Calculated properties

Task: estimate the r²SCAN result for P63mc 4H-SiC with 0.781% substitution of Si by N (3.8×10²⁰ cm⁻³) (periodic array of neutral dopants, site beside 4 C (quasi-cubic), at the undoped r2SCAN lattice, lowest competing form, moved to the site beside 4 C (hexagonal), site symmetry m) (remark: not checked against measurements).
Answer: energy relative to the preferred form with site symmetry m 0.01 eV, mean N nearest-neighbour bond length 1.806 Å, distance from N to its closest neighboring atom 1.594 Å, d_max(N–NN) 2.439 Å, off-centre displacement of nitrogen 0.34 Å and total magnetic moment per dopant 1 μ_B

Q: What does RPBE on r2SCAN geometries give for vacancy-mediated In diffusion in Al1 Ni1 (Pm3̄m, No. 221) (starting from In_Ni + V_Ni, lowest-energy pair with In moved to the Al site) (remark: not checked against measurements; the host rearranges differently round the pair and the lone vacancy)?
A: The solute–vacancy binding energy (positive = attractive) is 0.37 eV.